Simulation summary

PW91 run on hexagonal LiPt [P-6m2] (remark: doubtful) finished: density of states within about 0.4 eV of the Fermi energy = 0.310 states/eV per atom
PBE+D3(BJ) run on trigonal HfZrSSe3 [P3m1], biaxially strained by +0.75% in the (0001) plane finished: calculated largest spacing between adjacent energy levels near the Fermi level = 0.342 eV, calculated energy separation between the highest filled and lowest empty states = 0.342 eV
DFT-HSE06 run on moissanite-6H (carborundum), N_{C} (site 3 of 3), on 1 of 24 sublattice sites (remark: doubtful) finished: total magnetic moment per cell = 0.500 μB, largest local spin magnetic moment μ_spin = 0.007 μB
revPBE+D3(BJ) run on orthorhombic Al3P2As [Imm2], (100)-oriented surface, 7.8 Å thick film finished: conduction band minimum below the vacuum level = 4.07 eV
DFT-PBE run on ordered Hf0.5Zr0.5Si, (010)-oriented film, ~11 Å thick, indexed on the ordered crystal's axes, outermost Zr replaced by Nb finished: work function Φ = 4.27 eV
DFT-PBEsol run on rhombohedral Ga2Al2AsSb3 [R3m], Cd_{Al} (site 1 of 2), on 1 of 8 sublattice sites finished: density of states within about 0.4 eV of the Fermi energy = 0.122 states/eV per atom
DFT-r2SCAN run on L21 TiRu2Al, Hf_{Ti}, on 1 of 8 sublattice sites (remark: doubtful) finished: density of states within about 0.4 eV of the Fermi energy = 0.714 states/eV per atom
rVV10 run on hexagonal BN (boron nitride) [P-6m2], 2D slab, 3-layer stack finished: cleavage energy = 0.48 J m⁻²
rev-vdW-DF2 run on monoclinic ordered Sn0.5Ge0.5Se2 [P2/m], 2D slab, 2-layer stack (remark: doubtful) finished: density of states within about 0.2 eV of the Fermi energy = 0.127 states/eV per atom
DFT-r2SCAN run on monoclinic Mo3Ag2 [C2/m], (100)-oriented surface, 20.4 Å thick film finished: surface energy σ = 2.65 J m⁻²
DFT (LDA) run on Ta3Nb2C5 [C2/m] (remark: doubtful: it includes the strain energy of another functional's geometry) finished: ΔH_f = -0.70 eV per atom
PET-OMat-S (machine-learned potential) run on ilmenite-type ZnSnO3 [R-3], (0001) surface, 14.3 Å film finished: surface energy σ = 0.35 J m⁻²
SevenNet-0+D3(BJ) (machine-learned potential) run on hexagonal AgCuGa2O4 [P-6m2] finished: atomic volume = 11.7 Å3/atom
DFT-r2SCAN run on tetragonal Hf4TaC5 [I4/m], Cl_{C} (next to 4 Hf and 2 Ta), 20% Cl substitution finished: density of states within about 0.4 eV of the Fermi energy = 0.365 states/eV per atom
PBE+D3(BJ) run on Pt3Se4Te2 [P3m1], sheet, 1 layer finished: density of states within about 0.2 eV of the Fermi energy = 0.277 states/eV per atom
DFT-PBE run on trigonal AuPdSn2 [P-3m1] finished: density of states within about 0.2 eV of the Fermi energy = 0.376 states/eV per atom, average band velocity magnitude at E_F = 9.016 10⁵ m/s